Relaxed structures from a DFT study of C on Si's site next to a vacancy of Si in SiC (F-43m)

They can include metastable forms and reference structures, such as a clean host or a free molecule. Learned potentials proposed many of the starting structures, and made any amorphous part.

A periodic cell (C129Si126), relaxed in HSE06:
255
Lattice="-8.6976 8.6976 8.6976 8.6976 -8.6976 8.6976 8.6976 8.6976 -8.6976" pbc="T T T"
Si 8.696 8.697 -8.694
C 7.605 7.612 -7.604
Si 8.695 6.525 -6.518
Si 6.515 8.698 -6.514
C 7.604 5.439 -5.43
C 7.608 9.78 -5.428
Si 6.512 6.525 -4.341
Si 8.696 8.695 -4.343
Si 6.52 10.874 -4.349
C 3.259 3.259 -3.257
C 7.604 3.267 -3.258
C 5.417 5.445 -3.252
C 9.785 5.431 -3.266
C 7.606 7.609 -3.258
C 5.428 9.786 -3.26
Si 4.346 2.174 -2.172
Si 8.695 2.179 -2.172
Si 2.16 4.347 -2.156
Si 10.875 4.35 -2.176
Si 6.512 4.356 -2.172
Si 4.32 6.533 -2.164
Si 8.695 6.52 -2.177
Si 6.516 8.697 -2.174
Si 4.344 10.876 -2.175
Si 2.173 13.048 -2.175
C 3.261 1.084 -1.085
C 7.606 1.093 -1.086
C 11.958 1.088 -1.087
C 1.087 3.251 -1.08
C 5.418 3.276 -1.085
C 9.786 3.267 -1.088
C 14.132 3.255 -1.09
C 7.606 5.439 -1.088
C 3.209 5.474 -1.077
C 5.425 7.611 -1.086
C 9.785 7.606 -1.091
C 3.258 9.794 -1.087
C 7.606 9.784 -1.091
C 1.087 11.965 -1.085
C 5.432 11.96 -1.09
C 1.031 7.9 -0.797
Si 4.348 -0.001 0.002
Si 8.696 0.003 0
Si 13.046 0.001 0
Si 2.176 2.168 0.006
Si 6.515 2.183 0
Si 10.878 2.183 -0.002
Si 0.016 4.333 0.015
Si 4.323 4.367 0.005
Si 8.696 4.354 -0.003
Si 6.516 6.524 -0.001
Si 2.107 6.56 0.03
C 0.003 8.732 0.035
Si 4.337 8.698 0.001
Si 8.695 8.693 -0.005
Si 2.137 10.845 -0.008
Si 6.518 10.869 -0.004
Si -0.002 13.049 0.004
Si 4.334 13.035 -0.003
C -0.955 7.752 0.975
C 0.968 9.695 0.998
C 3.26 -1.088 1.088
C 11.959 -1.086 1.085
C 1.09 1.082 1.095
C 5.434 1.089 1.087
C 9.788 1.095 1.083
C 14.132 1.087 1.09
C -1.084 3.248 1.101
C 3.258 3.261 1.093
C 7.608 3.269 1.082
C 11.971 3.274 1.085
C 1.083 5.43 1.101
C 5.428 5.438 1.089
C 9.786 5.439 1.085
C 3.258 7.611 1.097
C 7.607 7.606 1.087
C 5.43 9.782 1.085
C 3.234 11.938 1.085
C -1.09 11.967 1.095
C 1.084 14.136 1.09
Si 0.012 6.564 2.143
Si -2.136 8.718 2.144
Si 2.137 8.69 2.148
Si 13.043 -2.172 2.174
Si 2.18 -0.003 2.184
Si 6.524 0.001 2.174
Si 10.873 0.006 2.168
Si 0.002 2.166 2.185
Si 4.352 2.174 2.18
Si 8.7 2.185 2.166
Si 13.049 2.18 2.174
Si 2.174 4.347 2.183
Si 6.52 4.348 2.176
Si -2.165 4.359 2.169
Si 10.877 4.356 2.172
Si 4.344 6.522 2.179
Si 8.696 6.52 2.176
Si 6.518 8.693 2.172
Si -0.018 10.853 2.156
Si 4.336 10.865 2.168
Si 2.167 13.041 2.173
Si -2.179 13.05 2.18
C 7.614 1.1 3.248
C -1.082 5.464 3.238
C -3.233 7.619 3.237
C 3.234 9.782 3.241
C 1.08 11.943 3.246
C 11.957 -3.257 3.26
C 1.088 -1.088 3.267
C 5.434 -1.091 3.255
C 9.785 -1.081 3.251
C 14.116 -1.085 3.276
C 3.273 1.085 3.275
C 11.956 1.093 3.261
C -3.257 3.269 3.258
C 1.089 3.259 3.268
C 5.44 3.258 3.27
C 9.787 3.268 3.259
C 3.262 5.433 3.268
C 7.609 5.429 3.269
C 1.087 7.612 3.268
C 5.432 7.608 3.263
C -1.09 9.793 3.27
C 7.606 9.779 3.257
C -3.267 11.964 3.267
C 5.427 11.952 3.255
C 3.258 14.128 3.259
Si 6.525 -2.193 4.341
Si 10.858 -2.156 4.348
Si 8.714 0.014 4.334
Si 10.872 2.183 4.347
Si -4.346 4.354 4.346
Si 0.001 4.36 4.339
Si -2.169 6.531 4.341
Si -4.336 8.701 4.337
Si 4.334 8.694 4.338
Si 8.696 8.696 4.347
Si 2.167 10.87 4.344
Si 6.514 10.863 4.341
Si -0.005 13.041 4.344
Si 4.346 13.042 4.345
Si 13.036 -4.344 4.354
Si 2.177 -2.176 4.35
Si 4.37 -0.004 4.366
Si 13.021 0.005 4.367
Si 2.179 2.172 4.356
Si 6.533 2.169 4.36
Si 4.352 4.345 4.355
Si 8.699 4.339 4.361
Si 2.173 6.523 4.351
Si 6.522 6.52 4.352
Si -0.002 8.701 4.352
Si -2.179 10.877 4.353
C 9.871 -3.382 5.316
C 7.524 -0.984 5.323
C 5.438 -3.267 5.431
C 3.269 -1.09 5.439
C 1.088 1.085 5.439
C 9.78 1.101 5.43
C -1.089 3.269 5.429
C 3.27 3.256 5.444
C 11.96 3.268 5.434
C -3.258 5.442 5.431
C 1.088 5.435 5.438
C 5.44 5.43 5.443
C 9.786 5.438 5.436
C -5.428 7.612 5.428
C -1.087 7.613 5.438
C 3.259 7.609 5.438
C 7.609 7.61 5.436
C -3.262 9.786 5.438
C 1.084 9.787 5.439
C 5.425 9.78 5.428
C 3.258 11.956 5.431
C 11.906 -1.077 5.474
C 5.471 1.083 5.469
C 7.616 3.238 5.465
Si 6.525 -4.357 6.505
Si 4.361 -2.174 6.524
Si 2.178 -0.002 6.525
Si -0.002 2.176 6.52
Si 4.363 2.168 6.534
Si 2.177 4.345 6.525
Si 6.529 4.341 6.532
Si -2.176 4.352 6.521
Si -4.347 6.524 6.521
Si -0.001 6.523 6.525
Si 4.35 6.521 6.525
Si 8.697 6.524 6.524
Si -6.521 8.697 6.52
Si -2.175 8.699 6.525
Si 2.172 8.698 6.525
Si 6.518 8.697 6.52
Si 4.344 10.869 6.52
Si 6.584 -0.018 6.585
Si 10.805 0.029 6.561
Si 8.71 2.143 6.565
C 3.269 -3.259 7.609
C 5.445 -1.085 7.613
C 3.266 1.084 7.613
C 5.465 3.237 7.62
C 1.086 3.26 7.61
C -5.439 5.437 7.609
C -1.089 5.435 7.611
C 3.269 5.428 7.613
C 7.611 5.438 7.613
C -7.61 7.611 7.61
C -3.263 7.61 7.611
C 1.087 7.609 7.612
C 5.435 7.611 7.611
C 7.608 9.783 7.61
C 7.523 -3.376 7.714
C 7.742 0.975 7.753
Si 6.524 -6.524 8.7
Si 4.37 -4.332 8.694
Si 2.178 -2.174 8.696
Si 6.584 -2.113 8.681
Si 4.356 0.001 8.7
Si 6.561 2.143 8.719
Si 2.175 2.172 8.697
Si -0.002 4.347 8.697
Si 4.361 4.337 8.702
Si -6.525 6.524 8.698
Si -2.179 6.519 8.697
Si 2.177 6.52 8.698
Si 6.522 6.525 8.7
C 5.471 -3.229 9.781
C 3.266 -1.086 9.783
C 1.086 1.08 9.779
C 5.436 1.091 9.79
C -1.092 3.256 9.78
C 3.262 3.26 9.785
C -3.273 5.427 9.781
C 1.086 5.435 9.784
C 5.436 5.438 9.787
C -1.09 7.609 9.783
Si 4.363 -2.165 10.866
Si 2.175 -0.001 10.87
Si -0.005 2.164 10.862
Si 4.349 2.176 10.875
Si -2.184 4.341 10.863
Si 2.172 4.348 10.872
Si -4.354 6.519 10.869
Si -0.003 6.522 10.869
C 1.084 3.246 11.944
C -1.094 5.426 11.946
C 3.27 -3.254 11.954
C 1.087 -1.088 11.958
C 3.262 1.087 11.958
Si 2.177 -2.173 13.043
Si 2.172 2.174 13.046
Si -0.026 4.329 13.027
C 1.086 1.085 14.133
C -1.094 3.248 14.125
Si -0.003 2.171 15.22

A periodic cell (C129Si126, charge -1, net moment 1 μB), relaxed in r2SCAN:
255
Lattice="-8.7134 8.7134 8.7134 8.7134 -8.7134 8.7134 8.7134 8.7134 -8.7134" pbc="T T T"
C 9.797 7.618 -5.45
Si 6.531 6.523 -4.37
Si 10.887 6.531 -4.36
Si 4.353 8.713 -4.351
Si 8.712 8.711 -4.359
C 3.268 3.268 -3.269
C 5.445 5.445 -3.269
C 9.795 5.441 -3.275
C 3.269 7.633 -3.267
C 7.622 7.616 -3.276
C 5.448 9.804 -3.268
C 3.267 11.985 -3.265
Si 2.178 4.364 -2.176
Si 6.535 4.354 -2.181
Si 10.887 4.355 -2.184
Si 4.349 6.535 -2.176
Si 8.712 6.531 -2.182
Si 6.532 8.709 -2.181
Si 4.356 10.891 -2.176
Si 2.178 13.071 -2.176
Si 2.155 8.711 -2.141
C 3.269 1.089 -1.09
C 1.09 3.267 -1.089
C 5.452 3.261 -1.089
C 9.8 3.266 -1.091
C 14.153 3.264 -1.093
C 3.28 5.433 -1.083
C 7.624 5.444 -1.089
C 11.977 5.444 -1.092
C 1.172 7.541 -1.145
C 5.446 7.623 -1.089
C 3.275 9.806 -1.09
C 7.623 9.801 -1.09
C 1.094 11.989 -1.085
Si 0 0.001 -0.001
Si 8.715 -0.002 0.001
Si 13.066 0.002 0.002
Si 2.179 2.18 0
Si 6.538 2.174 0
Si 10.888 2.177 0.001
Si 0.002 4.362 0.002
Si 4.361 4.352 0
Si 8.716 4.359 0
Si 13.066 4.353 0
Si 2.169 6.544 0.004
Si 6.533 6.534 0
Si 4.351 8.711 0.002
Si 2.173 10.878 -0.005
Si 2.166 15.236 -0.002
C 7.625 -1.087 1.092
C 11.976 -1.086 1.095
C 16.336 -1.088 1.087
C 1.089 1.089 1.089
C 5.446 1.086 1.092
C 9.8 1.088 1.092
C 14.154 1.09 1.093
C -1.088 3.266 1.091
C 3.271 3.263 1.092
C 7.627 3.267 1.092
C 11.975 3.264 1.09
C 1.097 5.436 1.094
C 5.45 5.442 1.092
C 9.81 5.453 1.089
C 3.277 7.616 1.094
C 7.624 7.624 1.089
C 5.447 9.801 1.091
C 3.276 11.989 1.083
C 1.062 14.135 1.083
C 1.18 9.878 1.162
Si -0.048 10.853 2.106
Si 4.355 -2.181 2.181
Si 8.711 -2.171 2.19
Si 13.066 -2.176 2.183
Si 2.174 -0.003 2.178
Si 6.535 0.001 2.185
Si 10.884 0.002 2.19
Si 15.247 0.001 2.178
Si 0.003 2.18 2.181
Si 4.357 2.177 2.181
Si 8.712 2.178 2.185
Si 13.062 2.179 2.187
Si -2.178 4.361 2.177
Si 2.181 4.355 2.18
Si 6.536 4.356 2.181
Si 10.894 4.358 2.181
Si 0.008 6.544 2.16
Si 4.358 6.532 2.18
Si 8.716 6.539 2.178
Si 2.169 8.705 2.161
Si 6.533 8.71 2.181
Si 4.352 10.891 2.177
Si 2.167 13.058 2.168
Si -0.008 15.238 2.171
C 1.055 11.977 3.236
C -1.098 14.135 3.239
C 7.621 -3.255 3.283
C 11.976 -3.263 3.271
C 5.444 -1.089 3.273
C 9.794 -1.081 3.284
C 14.159 -1.087 3.266
C -1.089 1.09 3.267
C 3.265 1.086 3.268
C 7.622 1.091 3.276
C 11.968 1.092 3.283
C -3.269 3.268 3.268
C 1.097 3.264 3.276
C 5.447 3.266 3.271
C 9.802 3.269 3.273
C -1.083 5.439 3.271
C 3.273 5.44 3.274
C 7.627 5.448 3.268
C 1.094 7.619 3.267
C 5.449 7.616 3.276
C -1.091 9.804 3.26
C 3.274 9.796 3.271
C 3.26 14.155 3.262
Si -2.173 6.55 4.332
Si 0 8.713 4.34
Si -2.177 10.89 4.346
Si 2.163 10.887 4.332
Si -0.008 13.061 4.341
Si 8.714 -4.354 4.362
Si 13.069 -4.356 4.355
Si 6.535 -2.159 4.384
Si 10.886 -2.174 4.372
Si 4.353 0 4.359
Si 8.703 0.01 4.388
Si -2.179 2.179 4.357
Si 2.187 2.176 4.368
Si 6.533 2.18 4.366
Si 10.872 2.178 4.384
Si 0.002 4.356 4.359
Si 4.36 4.353 4.365
Si 8.713 4.36 4.359
Si 2.178 6.534 4.354
Si 6.537 6.526 4.368
Si 4.357 8.711 4.359
Si 4.353 13.07 4.354
C 5.442 -3.268 5.449
C 9.794 -3.27 5.446
C 3.263 -1.092 5.445
C 1.088 1.087 5.447
C 5.434 1.089 5.444
C -1.089 3.266 5.448
C 7.623 3.279 5.444
C 1.094 5.443 5.449
C -3.266 5.457 5.435
C 9.805 5.45 5.445
C -1.088 7.627 5.439
C 3.27 7.619 5.449
C 7.626 7.625 5.447
C -3.266 9.805 5.442
C 1.086 9.801 5.439
C 5.446 9.802 5.448
C -1.092 11.979 5.442
C 3.256 11.979 5.435
C 7.615 -1.053 5.495
C 9.766 1.098 5.495
C 3.286 3.266 5.469
C 5.447 5.427 5.469
Si 8.717 -6.532 6.532
Si 6.536 -4.357 6.537
Si 4.355 -2.178 6.538
Si 2.178 -0.001 6.535
Si -0.002 2.178 6.536
Si -2.178 4.363 6.529
Si 2.182 4.355 6.54
Si -4.356 6.54 6.529
Si 0.001 6.536 6.53
Si 4.358 6.531 6.54
Si 8.714 6.535 6.535
Si -6.532 8.715 6.531
Si -2.177 8.714 6.529
Si 2.177 8.712 6.53
Si 6.535 8.715 6.536
Si -4.354 10.892 6.533
Si -0.001 10.89 6.529
Si 4.35 10.891 6.529
Si 8.716 -2.155 6.572
Si 6.511 0.04 6.601
Si 4.382 2.171 6.567
Si 8.673 2.202 6.601
Si 6.542 4.331 6.567
C 7.625 -7.623 7.624
C 7.62 -3.276 7.623
C 1.088 -1.09 7.623
C 5.437 -1.094 7.628
C 3.263 1.09 7.623
C -3.265 3.273 7.621
C 1.087 3.269 7.626
C -5.444 5.45 7.622
C -1.089 5.45 7.623
C 3.281 5.432 7.63
C 7.622 5.45 7.623
C -7.624 7.625 7.623
C -3.267 7.626 7.623
C 1.093 7.62 7.624
C 5.444 7.626 7.626
C -1.086 9.799 7.623
C 3.263 9.802 7.623
C 7.327 1.386 7.658
C 5.524 3.189 7.733
Si 6.533 -6.533 8.714
Si 2.19 -2.167 8.711
Si 6.549 -2.173 8.709
Si -0.001 0 8.713
Si 4.393 0.039 8.7
Si -2.181 2.18 8.714
Si 2.178 2.181 8.714
C 6.502 2.211 8.697
Si 4.373 4.339 8.73
Si 8.674 4.32 8.7
Si -4.354 4.36 8.713
Si -0.002 4.361 8.715
Si -2.177 6.539 8.714
Si 2.182 6.531 8.718
Si 6.532 6.535 8.714
Si -4.359 8.71 8.713
C 5.555 1.221 9.675
C 7.492 3.159 9.675
C 5.438 -3.277 9.796
C 3.291 -1.062 9.796
C 1.088 1.091 9.801
C -1.091 3.273 9.806
C 3.26 3.274 9.805
C -3.264 5.451 9.804
C 1.086 5.451 9.808
C 5.439 5.453 9.805
C -5.453 7.617 9.803
C 7.551 -1.179 9.873
Si 6.574 0.047 10.819
Si 4.369 -2.167 10.881
Si 2.188 0.007 10.885
Si -0.001 2.179 10.892
Si 4.392 2.195 10.852
Si 6.518 4.321 10.852
Si -2.179 4.365 10.9
Si 2.176 4.36 10.896
C 5.45 -1.056 11.949
C 3.272 -3.26 11.976
C 1.095 -1.084 11.976
C -1.09 1.089 11.981
C 3.291 1.098 11.953
C -3.268 3.269 11.982
C 1.087 3.268 11.979
C 5.442 3.271 11.98
Si 4.356 -4.353 13.068
Si 2.183 -2.174 13.067
Si 0.002 0.001 13.068
Si 4.366 0.007 13.054
Si -2.18 2.179 13.071
Si 2.191 2.182 13.057
C 3.272 -1.082 14.152
C 1.097 1.091 14.151
C -1.091 3.265 14.159

A periodic cell (C129Si126, charge -1, net moment 1 μB), relaxed in HSE06:
255
Lattice="-8.6976 8.6976 8.6976 8.6976 -8.6976 8.6976 8.6976 8.6976 -8.6976" pbc="T T T"
Si 6.521 8.698 -6.523
C 9.779 7.604 -5.441
Si 6.519 6.51 -4.362
Si 10.868 6.518 -4.352
Si 8.696 8.695 -4.351
Si 4.345 8.697 -4.342
C 3.262 3.262 -3.263
C 5.435 5.435 -3.263
C 9.777 5.431 -3.27
C 3.262 7.62 -3.259
C 7.609 7.602 -3.27
C 5.438 9.786 -3.262
C 3.261 11.963 -3.259
Si 6.523 4.346 -2.176
Si 10.867 4.347 -2.18
Si 2.174 4.356 -2.171
Si 4.341 6.523 -2.171
Si 8.696 6.519 -2.178
Si 6.52 8.693 -2.177
Si 4.349 10.871 -2.172
Si 2.173 13.047 -2.172
Si 2.15 8.695 -2.135
C 3.263 1.087 -1.087
C 1.088 3.261 -1.087
C 5.442 3.255 -1.086
C 9.783 3.26 -1.089
C 14.127 3.258 -1.091
C 3.274 5.423 -1.08
C 7.611 5.434 -1.087
C 11.955 5.434 -1.09
C 1.162 7.535 -1.133
C 5.437 7.609 -1.087
C 9.784 7.61 -1.089
C 3.27 9.788 -1.088
C 7.609 9.783 -1.088
C 1.092 11.967 -1.083
Si 0 0.001 -0.001
Si 8.7 -0.003 0.001
Si 13.042 0.002 0.002
Si 2.175 2.176 0
Si 6.527 2.17 0.001
Si 10.868 2.172 0.001
Si 4.353 4.344 0
Si 13.042 4.345 0
Si 0.002 4.353 0.002
Si 8.701 4.351 0
Si 2.165 6.532 0.004
Si 6.521 6.522 0
Si 4.344 8.695 0.002
Si 8.696 8.697 -0.001
Si 2.17 10.858 -0.006
Si 2.162 15.208 -0.002
C 7.611 -1.085 1.091
C 11.954 -1.084 1.093
C 16.306 -1.086 1.085
C 1.087 1.087 1.087
C 5.436 1.083 1.09
C 9.782 1.086 1.091
C 14.128 1.088 1.091
C -1.086 3.26 1.089
C 3.266 3.257 1.09
C 7.614 3.261 1.09
C 11.953 3.258 1.088
C 1.096 5.425 1.093
C 5.441 5.431 1.09
C 9.793 5.443 1.088
C 3.272 7.601 1.093
C 7.61 7.61 1.087
C 5.437 9.783 1.089
C 3.27 11.966 1.081
C 1.058 14.108 1.08
C 1.173 9.854 1.155
Si -0.05 10.834 2.101
Si 4.347 -2.177 2.177
Si 8.696 -2.167 2.186
Si 13.042 -2.172 2.179
Si 2.17 -0.003 2.174
Si 6.523 0 2.181
Si 10.864 0.002 2.186
Si 0.003 2.176 2.178
Si 4.349 2.172 2.177
Si 8.697 2.174 2.181
Si 13.038 2.175 2.183
Si 2.178 4.347 2.177
Si 6.525 4.348 2.177
Si -2.173 4.353 2.173
Si 10.874 4.35 2.177
Si 0.009 6.531 2.157
Si 4.351 6.519 2.177
Si 8.7 6.527 2.174
Si 2.166 8.688 2.157
Si 6.521 8.694 2.178
Si 4.344 10.87 2.173
Si 2.162 13.033 2.163
Si -0.008 15.21 2.167
C 1.051 11.953 3.227
C -1.097 14.108 3.233
C 11.954 -3.257 3.266
C 7.607 -3.249 3.277
C 5.434 -1.087 3.267
C 9.776 -1.079 3.279
C 14.133 -1.085 3.261
C -1.087 1.087 3.262
C 3.259 1.084 3.262
C 7.609 1.089 3.27
C 11.946 1.09 3.277
C -3.263 3.262 3.262
C 1.096 3.258 3.271
C 5.437 3.26 3.265
C 9.784 3.263 3.267
C -1.08 5.429 3.265
C 3.267 5.43 3.269
C 7.613 5.438 3.262
C 1.093 7.604 3.262
C 5.439 7.601 3.271
C -1.09 9.787 3.255
C 3.268 9.777 3.265
C 3.253 14.128 3.256
Si 13.044 -4.347 4.348
Si -2.175 2.175 4.349
Si -2.169 6.54 4.323
Si 2.175 6.522 4.347
Si 0 8.697 4.332
Si -2.173 10.87 4.339
Si 2.158 10.866 4.323
Si -0.008 13.037 4.333
Si 4.344 13.046 4.346
Si 8.698 -4.345 4.355
Si 6.523 -2.155 4.377
Si 10.866 -2.169 4.365
Si 4.345 0 4.351
Si 8.687 0.01 4.38
Si 2.184 2.172 4.361
Si 6.522 2.175 4.358
Si 10.852 2.174 4.377
Si 0.002 4.348 4.351
Si 4.353 4.344 4.358
Si 8.697 4.352 4.351
Si 6.525 6.513 4.361
Si 4.349 8.695 4.351
C 5.432 -3.262 5.439
C 9.775 -3.262 5.438
C 3.257 -1.091 5.435
C 1.086 1.085 5.438
C 5.423 1.087 5.434
C -1.086 3.261 5.438
C 7.61 3.274 5.434
C -3.26 5.448 5.424
C 1.092 5.433 5.44
C 9.788 5.44 5.435
C -1.086 7.613 5.429
C 3.264 7.605 5.44
C 7.612 7.611 5.438
C -3.26 9.787 5.432
C 1.084 9.783 5.429
C 5.437 9.783 5.438
C -1.09 11.957 5.432
C 3.249 11.957 5.424
C 7.601 -1.05 5.487
C 9.747 1.096 5.487
C 3.281 3.26 5.461
C 5.437 5.416 5.461
Si 8.702 -6.521 6.52
Si 6.524 -4.349 6.525
Si 4.347 -2.174 6.526
Si 2.174 -0.001 6.524
Si -0.002 2.174 6.525
Si 2.179 4.347 6.529
Si -2.174 4.355 6.517
Si -4.347 6.528 6.517
Si 0.001 6.524 6.518
Si 4.35 6.518 6.529
Si 8.698 6.523 6.524
Si -6.52 8.699 6.52
Si -2.173 8.698 6.518
Si 2.173 8.696 6.518
Si 6.523 8.699 6.525
Si -4.347 10.872 6.521
Si -0.001 10.87 6.518
Si 4.342 10.871 6.517
Si 8.7 -2.151 6.562
Si 6.499 0.042 6.589
Si 4.377 2.167 6.558
Si 8.655 2.199 6.589
Si 6.53 4.32 6.558
C 7.612 -7.61 7.61
C 7.606 -3.271 7.609
C 5.427 -1.092 7.615
C 3.257 1.089 7.609
C 7.307 1.39 7.645
C -3.258 3.267 7.607
C 1.085 3.263 7.613
C -5.434 5.44 7.608
C -1.087 5.44 7.609
C 3.276 5.421 7.617
C 7.609 5.44 7.609
C -7.61 7.611 7.609
C -3.261 7.612 7.609
C 1.091 7.606 7.61
C 5.434 7.612 7.613
C -1.084 9.781 7.61
C 3.257 9.784 7.609
C 5.521 3.176 7.728
Si 6.521 -6.521 8.699
Si 2.187 -2.162 8.695
Si 6.536 -2.171 8.692
Si 4.387 0.041 8.684
Si -2.177 2.176 8.699
Si 2.174 2.177 8.698
C 6.485 2.212 8.686
Si 4.367 4.331 8.714
Si 8.656 4.31 8.684
Si -4.346 4.352 8.697
Si -0.002 4.353 8.7
Si -2.173 6.527 8.698
Si 2.179 6.518 8.702
Si 6.52 6.523 8.698
Si -4.352 8.694 8.698
C 5.551 1.228 9.651
C 7.469 3.146 9.651
C 5.428 -3.27 9.778
C 3.287 -1.059 9.778
C 1.086 1.089 9.783
C -1.089 3.267 9.789
C 3.254 3.269 9.787
C -3.258 5.441 9.786
C 1.084 5.441 9.791
C 5.428 5.443 9.787
C -5.444 7.602 9.785
C 7.541 -1.174 9.853
Si 6.561 0.05 10.798
Si 4.385 2.192 10.831
Si 6.506 4.312 10.831
Si 4.361 -2.163 10.861
Si 2.185 0.007 10.865
Si -0.001 2.176 10.872
Si -2.176 4.357 10.881
Si 2.171 4.353 10.877
C 5.442 -1.052 11.925
C 3.287 1.096 11.93
C 3.266 -3.254 11.954
C 1.093 -1.082 11.955
C -1.088 1.086 11.959
C -3.262 3.262 11.96
C 1.085 3.262 11.958
C 5.432 3.265 11.958
Si 4.348 -4.345 13.044
Si 2.179 -2.17 13.043
Si 0.002 0.001 13.044
Si 4.358 0.008 13.03
Si -2.176 2.175 13.047
Si 2.187 2.179 13.033
C 3.267 -1.08 14.126
C 1.095 1.088 14.125
C -1.089 3.259 14.133
